Computed values

VOF (Pna21) by r2SCANh => net magnetic moment 0.67 μB/atom
Li2BaSrP2 (#164) by r²SCAN => formation energy -1.13 eV/atom
MnHfF6 (#225) by r²SCAN => spin polarisation of a current along its best direction 0.0 %, largest altermagnetic splitting 0.00 eV, mean altermagnetic splitting 0.000 eV
La2BiH3 (P-3m1) by a learned potential => height above the crystal of the lowest other structure that a search finds, as a learned potential, and not DFT, relaxes both -30 meV per atom
YPt2Si2 (#139) by r²SCAN => density 10.39 g/cm³, energy above competing phases 73 meV/atom, cohesive energy 6.06 eV/atom, states at Fermi level 0.54 per eV per atom
vanadyl hydroxide (#15) by r2SCAN+rVV10 => density 3.36 g/cm³, energy above competing phases 2 meV/atom, cohesive energy 4.90 eV/atom; vs measured: density 3.24 g/cm³ (duttonite)
NiV2Br6 (#10) by r2SCAN+rVV10 => splitting of the conduction edge between the spins 0.00 eV
NaCuO (#123) by r2SCAN+rVV10 => density 4.16 g/cm³, energy above competing phases 89 meV/atom, cohesive energy 3.72 eV/atom